Computed values

[DFT-LDA] ZnSnO3 in R3c (remark: doubtful: it includes the strain energy of another functional's geometry): relative energy vs. the R32 polymorph = -29.38 meV atom⁻¹